Calculated properties

[HSE06 ΔSCF] amorphous Al2O3/amorphous InGaZnO4 heterostructure, O atom (bonded to 1 H at 0.96 Å, 1 Ga at 2.07 Å, 1 In at 2.21 Å and 1 Zn at 2.29 Å; bonded to the added H; 0.9 Å into the amorphous InGaZnO4 from the interface) at an O vacancy with added H (charge +3; 0.4 Å into the amorphous InGaZnO4 from the interface) in a stack (remark: atoms' shifts narrowly missed their lab check; one small model of the interface; includes a wider rearrangement of the stack; an unsure alignment; atoms move off their sites; the passivant doesn't stay bonded at the defect): core-level O 1s binding-energy shift (relative to the mean line inside the amorphous InGaZnO4 without the defect) = 2.27 eV
[r2SCAN meta-GGA] amorphous In-Ga mixed oxide with a molar In-to-Ga ratio of 2:1, O atom (bonded to 4 In; 2.37 Å from the defect) at interstitial H (charge +1; as a hydroxyl; nearest metals In at 2.5 Å, Ga at 2.6 Å, In at 2.6 Å, Ga at 2.8 Å and In at 2.8 Å) (remark: such values missed their lab check; a learned potential made the glass; the sign means little, as η is near 1): quadrupole coupling C_Q of ¹⁷O = -2.17 MHz, field-gradient asymmetry η = 0.98
[harmonic transition-state theory on r²SCAN+rVV10//rev-vdW-DF2] reaction SiH3N(CH3)2* → N(CH3)2* + SiH3* on Ni/Si-terminated NiSi(111) precovered with 1.9 acac per nm², 1.54 nm² cell, acac: acetylacetonate (remark: the same calculation in rev-vdW-DF2 missed its lab check on clean surfaces' barriers; an adsorbed state may be short-lived; no saddle, and the path may rise further; may be too fast, as any rise to the separated fragments isn't counted): log10 of the forward rate constant in s⁻¹ (200 °C) = 4.8, log10 of the forward rate constant in s⁻¹ (300 °C) = 5.8, log10 of the forward rate constant in s⁻¹ (400 °C) = 6.5
[optB88-vdW on rev-vdW-DF2 geometries] unfunctionalized TiN(100), ordered monolayer of the carboxylic acid C8H8O2 (R-COOH → RCOO* + ½ H2, R = benzyl) (remark: not checked against measurements; a small difference, which magnifies errors): reaction energy per added molecule (on going from 3.20 to 3.74 per nm², negative if favourable) = -2.6 eV, reaction energy per added molecule (on going from 3.74 to 4.48 per nm², negative if favourable) = -3.2 eV
[rev-vdW-DF2] atomic F overlayer on θ-CuAl2(101), Al/Cu-terminated, in-plane cell area 1.41 nm² (remark: the surface itself rearranges; at best metastable in rev-vdW-DF2; lies above a mixture of thinner and denser layers in rev-vdW-DF2): work function (8.5 per nm²) = 5.54 eV, mean Bader charge per adsorbate (8.5 per nm²) = -0.91 e
[HSE06 hybrid DFT] α-quartz SiO2, S-for-O substitution neighboring a native O interstitial, charge +1, spin 1/2, about C1 symmetry, nucleus: S with 1 O at 1.57 Å and 1 Si at 2.17 Å, part of the defect and with the most spin (remark: the isotropic part lacks core polarization): principal ³³S hyperfine value (smallest in size) = -54.1 MHz, principal ³³S hyperfine value (middle in size) = -60.5 MHz, principal ³³S hyperfine value (largest in size) = 172 MHz
[r²SCAN with half a core hole] amorphous In-Zn mixed oxide with a molar In-to-Zn ratio of 2:1, O atom (neighbours In at 2.18 Å (which has 6 O), In at 2.18 Å (5 O), In at 2.19 Å (6 O), In at 2.30 Å (6 O)), defect-free, melt-quenched sample 1, broadened by 1 eV, energy scale aligned to the experimental peak of ZnO (remark: such values missed their lab check; a learned potential made the glass): onset of the O K-edge absorption (where the cross-section reaches 0.25 Mb) = 531.68 eV, centroid of the O K-edge absorption (over 528 to 548 eV) = 538.03 eV, peak energy of the O K-edge absorption (1st of 3 peaks) = 534.0 eV, peak energy of the O K-edge absorption (2nd of 3 peaks) = 538.2 eV, peak energy of the O K-edge absorption (3rd of 3 peaks) = 547.0 eV
[DD-RSH-CAM] rhombohedral Bi2Se3 (R-3m), Sb on Bi's site (remark: this method missed its lab check): only stable charge = 0.00 e
[r²SCAN+rVV10//rev-vdW-DF2] H2 adsorbate on the Al3Sc(111) slab with mixed Al–Sc termination and a pre-existing Al adlayer of 16.4 atoms/nm², in-plane cell area 1.16 nm² (remark: the same calculation in rev-vdW-DF2 missed its lab check on clean surfaces; it binds differently on the clean surface): change in adsorption energy from the clean surface (positive if weaker) = 0.25 eV
[LC-ωPBE-D3(BJ)/SMD//B3LYP-D4 with no outer waters] aqueous conversion of [Ca(C6H5O2)(H2O)5]⁺ (pentagonal bipyramidal, singlet, ligand bound by 1 phenolic O and 1 phenolic OH, protonated at coordinated phenolic O) to [Ca(C6H5O2)(H2O)4]⁺ (octahedral, singlet, ligand bound by 1 phenolic O and 1 phenolic OH, protonated at coordinated phenolic O), balanced by liquid water; ligand, in any protonation state: catecholate (remark: not checked against measurements): standard Gibbs energy change at 25 °C = 2.2 kJ/mol
[DD-RSH-CAM] cubic Dy2O3, Zn-for-Dy substitution, at the 8a Wyckoff position with 6 O nearest neighbours, average distance 2.28 Å (remark: this charge state isn't settled): distance from the Zn atom to its nearest neighbour, O (charge +1) = 1.96 Å, displacement of the Zn atom from the lattice site (charge +1) = 0.48 Å, distance from the Zn atom to its nearest neighbour, O (charge -1) = 2.20 Å, displacement of the Zn atom from the lattice site (charge -1) = 0.05 Å, distance from the Zn atom to its nearest neighbour, O (charge -3) = 2.36 Å, displacement of the Zn atom from the lattice site (charge -3) = 1.10 Å
[LAK on r²SCAN geometries] amorphous indium gallium zinc oxide with an atomic ratio of In:Ga:Zn = 3:1:2, Ga atom (neighbours O at 1.85, 1.86, 1.87 and 1.87 Å; nearest metal In at 3.03 Å; 4.89 Å from the defect) at an O vacancy holding one H (charge 0; as H on metal; the missing O was bonded to 2 In and 1 Ga; nearest metals Ga at 1.8 Å, In at 2.4 Å, In at 2.5 Å, Ga at 3.1 Å and Zn at 3.2 Å) (remark: not checked against measurements; a learned potential made the glass; it may ionize in a larger cell; the isotropic part lacks core polarization; this form is never the stable one in HSE06): isotropic ⁶⁹Ga hyperfine coupling = 104 MHz, principal ⁶⁹Ga hyperfine value (smallest in size) = 100 MHz, principal ⁶⁹Ga hyperfine value (middle in size) = 101 MHz, principal ⁶⁹Ga hyperfine value (largest in size) = 111 MHz
[ωB97M-V//ωB97X-D3(BJ)] the gas-phase dissociation CrO2(OH)(OtBu)⁻ → CrO2(OH) + OtBu⁻ (remark: not checked against measurements; the double hybrid and the other functionals disagree): dissociation energy at 0 K = 4.06 eV
[ωB97X-D3(BJ)] vapor-phase GeH2 insertion into a bond of Ta(CH3)3Cl2 producing Ta(GeH2Cl)(CH3)3Cl (remark: the bond is only partly broken in the product): Hirshfeld charge on the Ta in the product = 0.54 e, Hirshfeld charge on the Ge in the product = 0.23 e
[HSE06 hybrid DFT] HfSiO4 (I41/amd), N-for-O substitution, total magnetization (μB): 1 for q = +4, 2 for q = +3 (remark: it has rearranged away from the named sites; the same atoms are lower as another defect; one charge is never the lowest (negative U); the spin is unsure; such energies were too low in their lab check): vertical emission energy if radiative (electron capture at charge +4) = 3.85 eV, vertical photoionization energy (hole release from charge +4) = 3.39 eV
[r2SCAN meta-GGA] wurtzite GaN, Ca-for-Ga substitution neighboring a P-for-N substitution, overall spin moment 0 μB when the defect charge is +3, 1 μB when it is +2, metastable arrangement when it is +2 (remark: it has rearranged away from the named sites; one charge is never the lowest (negative U); the same atoms are lower as another defect; one vibration describes it poorly; such values missed their lab check): effective phonon energy (charge +3, along the +3/+2 configuration coordinate) = 41 meV, effective phonon energy (charge +2, along the +3/+2 configuration coordinate) = 36 meV
[r²SCAN on r²SCAN+rVV10 geometries] amorphous Ga2O3, one triplet O2 molecule, at one cell's bottleneck, in a ring of 6 Ga and 6 O atoms, centred 1.56 Å from the nearest atom of the undisturbed glass, closest contact O to O 2.32 Å (remark: not checked against measurements; a learned potential made the glass; bonds of the glass change; the search can miss sites where the gas takes an electron or reacts): barrier to permeation (highest point of the easiest path through the glass, relative to the free gas) = 3.34 eV, barrier to diffusion (highest point of the easiest path through the glass, relative to the lowest site) = 2.43 eV
[binary-encounter-Bethe (BEB) theory on G0W0 levels//ωB97X-D3(BJ)] gaseous AlCl(NCO), name: chloro(isocyanato)aluminium (remark: not checked against measurements): electron energy at the peak of the ionization cross section = 74 eV
[ωB97M-V/SMD//B3LYP-D4] aqueous cleavage of the Si-Si bond of SiF2-Si on an edge of a ten-atom cage cut from silicon and capped with H, as on a (100) face (a cluster model of silicon) by acid hydrolysis with H3O⁺, associative attack at 1 molar etchant, with 3 more water molecules included explicitly (remark: this method missed its lab check; no saddle was found, so a constrained structure stands in for it; probably too high, as the hydronium must stay beside the bond): electronic energy of the first transition state relative to the separated reactants (Si-O forms) = 11.7 kJ/mol, electronic energy of the third transition state relative to the separated reactants (Si-Si breaks) = 58.8 kJ/mol
[harmonic transition-state theory on optB88-vdW//rev-vdW-DF2] the reaction Si3H8* → SiH3SiHSiH3* + H* on Si-terminated Mo3Si(110) precovered with 3.7 PF3 per nm², 1.35 nm² cell (remark: the same calculation in rev-vdW-DF2 missed its lab check on clean surfaces' barriers; the layer rearranges into a higher form than its reference, and a lower one may exist; the barrier may be too high, as the path starts above the reactants' lowest state): log10 of the forward rate constant in s⁻¹ (200 °C) = 3.7, log10 of the forward rate constant in s⁻¹ (300 °C) = 5.3, log10 of the forward rate constant in s⁻¹ (400 °C) = 6.5, log10 of the backward rate constant in s⁻¹ (300 °C, per site at unit coverages) = 2.4
[r²SCAN molecular dynamics] Si(100)-(2×1) where each dimer bears one NH2 on one atom and one H on the other, the NH2 all on the same side of the row, recoil ejection of Si from the surface, surface-normal outward recoil, Er = 13.48 eV, Si with 4 Si-Si bonds to the surface, 3.49 Å below the topmost atom, lateral cell 1.18 nm², 0 K, one trajectory: greatest force pulling the Si back = 6.02 eV/Å, rise of the Si at the greatest force = 0.80 Å, angle of its flight from the normal (as the Si comes clear) = 21 degrees, kinetic energy of its lateral motion (as the Si comes clear) = 0.21 eV, kinetic energy of the slab (as the Si comes clear) = 1.56 eV, largest displacement in the slab (as the Si comes clear) = 2.84 Å
[r²SCAN+rVV10//rev-vdW-DF2] reaction H2* → 2 H* on Si-terminated PtSi(011) (axes b < a < c) precovered with 15.8 Si per nm², in-plane cell area 1.58 nm² (remark: not checked against measurements; the surface itself rearranges; the layer rearranges into a lower form than its reference; an adsorbed state may be short-lived; the search may have missed a lower arrangement of the layer): reaction energy (each species adsorbed separately) = -1.22 eV
[r²SCAN+rVV10] (0001)-oriented wurtzite-type ZnO between Re(0001) electrodes at zero bias, 8 cation planes thick, hcp Re strained to fit the film, single domain, planes counted from the interface that the polarization points away from (remark: not checked against measurements; an interface reacted): out-of-plane polar cation-anion offset in cation plane 1 = 1.01 Å, out-of-plane polar cation-anion offset in cation plane 2 = 0.65 Å, out-of-plane polar cation-anion offset in cation plane 3 = 0.65 Å, out-of-plane polar cation-anion offset in cation plane 4 = 0.65 Å, out-of-plane polar cation-anion offset in cation plane 5 = 0.64 Å, out-of-plane polar cation-anion offset in cation plane 6 = 0.64 Å
[r²SCAN+rVV10] slab model of the orthorhombic Pca21 Hf0.5Zr0.5O2 (111) surface (free-standing, 8 cation layers), P ∥ c, alt. Hf/Zr planes, O swapped for 2 F on both sides, 4× per side per 45 Å² (remark: not checked against measurements; includes the effect of the field from its faces' net charge): excess stress per face along the cell's 7.14 Å edge (positive if tensile) = -0.66 N/m, excess stress per face perpendicular to the cell's 7.14 Å edge (positive if tensile) = 0.69 N/m, magnitude of the shear excess stress per face along the cell's 7.14 Å edge = 0.56 N/m
[HSE06 ΔSCF on r²SCAN+rVV10 geometries] hydroxylated w-ZnO(0001) with a bridging OH coverage of 5.6 nm⁻², surface Zn atom (bonded to 4 O; 1.3 Å below the adsorbate-free surface's top heavy atom; one of 4 alike) beside intact adsorbed C2H4, coverage 0.92 × 10¹⁴ cm⁻² (remark: the slab has an unscreened polarization field; the slab's own field lowers the top's lines by roughly 0.2 eV against the substrate's; a bond of the surface opens): core-level Zn 2p3/2 binding-energy shift (relative to the substrate's own line) = 0.46 eV
[rev-vdW-DF2] AlH(CH3) adsorbed on Al-terminated RuAl(100) precovered with 2.5 acac per nm², 1.61 nm² cell, acac: acetylacetonate (remark: this method missed its lab check on clean surfaces; the clean surface's cell may differ in width): change in adsorption energy from the clean surface (positive if weaker) = -0.92 eV
[HSE06 hybrid DFT] zinc-blende GaAs (F-43m), S-for-As substitution neighboring a vacant Ga site, charge -1, spin 1/2, about Cs symmetry, nucleus: As with 4 Ga at 2.45 to 2.47 Å, 4.16 Å from the atom with the most spin, mean of 2 alike: net spin on the atom (in its Voronoi cell) = 0.024 electrons, net s spin on the atom (in its PAW sphere) = 0.001 electrons, net p spin on the atom (in its PAW sphere) = 0.015 electrons
[r²SCAN ΔSCF] amorphous SiO2 film with Mo(110) top and bottom electrodes and 1.8 × 10¹⁴ cm⁻² of extra oxygen, Mo atom (bonded to 1 Ti at 2.59 Å, 10 Mo at 2.61 to 3.20 Å and 1 Si at 2.88 Å; bonded to the added Ti; in the electrode's outer plane) at Ti on Si's site (2.5 Å into the amorphous SiO2 from the electrode's outer plane) in a stack (remark: atoms' shifts narrowly missed their lab check; one small model of the interface; the stack has a lower, rebuilt form; includes a wider rearrangement of the stack): core-level Mo 3d binding-energy shift (relative to the same atom without the defect) = -0.28 eV
[r2SCAN meta-GGA] 4H-SiC (P63mc), Rh-for-C substitution, 4H, C k site, -1 charge state, off-center Rh: displacement of Rh from the lattice site = 0.56 Å
[HSE06 hybrid DFT] baddeleyite-type HfO2, Ba-for-Hf substitution neighboring a Ta-for-Hf substitution, overall spin moment 1 μB when the defect charge is 0, 0 μB when it is -1, metastable arrangement when it is -1 (remark: one charge is never the lowest (negative U); such barriers missed their lab check, and real ones can be far lower): classical capture barrier from the configuration-coordinate curves (electron capture at charge 0) = 0.99 eV, Marcus capture barrier (electron capture at charge 0) = 1.48 eV
[ωB97M-V/SMD//B3LYP-D4] aqueous scission of the Si-Si bond in SiH-Si by HF2⁻ together with NH4⁺ at the corner of a 10-atom silicon cage terminated with H, a cluster model of Si (111), associative route in 1 M pre-associated etchant with 3 extra explicit solvent waters (remark: this method missed its lab check; rough, as its top isn't a saddle): gas-phase electronic part of the Gibbs energy barrier at 25 °C = 104.1 kJ/mol, continuum solvation part of the Gibbs energy barrier at 25 °C = -37.9 kJ/mol, zero-point part of the Gibbs energy barrier at 25 °C = -0.3 kJ/mol, thermal enthalpy part of the Gibbs energy barrier at 25 °C = 2.8 kJ/mol, entropic (-TΔS) part of the Gibbs energy barrier at 25 °C = 46.7 kJ/mol
[HSE06 hybrid DFT] Si2N2O (Cmc21), Sc on Si's site, charge 0, spin 1/2, about C1 symmetry, nucleus: N with 2 Si at 1.75 Å and 1 Sc at 2.19 Å, with the most spin: isotropic ¹⁴N hyperfine coupling a = 24.3 MHz, axial ¹⁴N hyperfine coupling b (A∥ = a + 2b) = 37.5 MHz, quadrupole coupling eQVzz/h of ¹⁴N = 5.06 MHz, field-gradient asymmetry η = 0.48, net spin on the atom (in its Voronoi cell) = 0.811 electrons, net s spin on the atom (in its PAW sphere) = 0.019 electrons